First-principles data

Mn$_{2}$Ga$_{2}$Si, (0001) film, ≈10-Å-thick layer, indices in the ordered crystal's lattice basis | DFT (LDA) | net magnetization 0.81 μB/atom
CoPt3 (P4/mmm), (110) surface, 5.8 Å film | DFT-PBEsol | net magnetization 0.71 μB/atom
BaTiNiAs$_{2}$, (100) film, roughly 12 angstroms thick | DFT-r2SCAN | net magnetization 0.11 μB/atom
orthorhombic Co$_{2}$PtNi$_{3}$ (Amm2, #38) | DFT-HSE06 | net magnetization 1.14 μB/atom
monoclinic TbHO$_{2}$, (010) surface plane, t$_{film}$ = 3.6 Å | HSEsol | net magnetization 1.50 μB/atom
orthorhombic BaMo$_{2}$F$_{8}$ (Immm, #71) | WC (remark: not the ground state) | net magnetization 0.55 μB/atom
MnPt6Ni5 (P2/m) | HISS | net magnetization 1.02 μB/atom
tetragonal Fe$_{3}$Co$_{2}$Pd (P4/mmm, #123), (110) surface plane, t$_{film}$ = 7.7 Å | r2SCAN+rVV10 | net magnetization 2.19 μB/atom
rhombohedral KRhF$_{6}$ (R$\bar{3}$m, #166), (11$\bar{2}$0) surface plane, t$_{film}$ = 7.5 Å | BLYP | net magnetization 0.25 μB/atom
ZrMoO4 (I41/amd), (110) surface, 8.8 Å film | DFT-r2SCAN | net magnetization 0.33 μB/atom
tetragonal FeSn$_{2}$ (iron distannide) (I4/mcm, #140) | mBEEF (remark: not the ground state) | net magnetization 0.70 μB/atom
trigonal TaFeTe$_{2}$ (P3m1, #156), sheet, 1L | r2SCAN+D3(BJ) | net magnetization 0.25 μB/atom
rhombohedral Mn$_{3}$Fe$_{3}$Co$_{5}$Si$_{5}$ (R3m, #160) | DFT-PBEsol | net magnetization 0.88 μB/atom
tetragonal Fe$_{2}$ZrSi$_{2}$ (I4/mmm, #139), (100) surface plane, t$_{film}$ = 7.6 Å | DFT-PBEsol | net magnetization 0.21 μB/atom
CsVMo$_{2}$O$_{8}$, (10-10) film, roughly 15 angstroms thick | HISS | net magnetization 0.17 μB/atom
orthorhombic Zr$_{2}$VN$_{3}$ (Immm, #71), (010) surface plane, t$_{film}$ = 4.5 Å | DFT-PBEsol | net magnetization 0.20 μB/atom